First-principles data

PBEsol gives tetragonal PbMg<sub>2</sub>SiAs<sub>4</sub> in I-4 a bulk modulus of 53 GPa.

SevenNet-l3i5 (machine-learned potential) gives CaZn3SeTe3 in R3m a volume of 31.1 Å³/atom.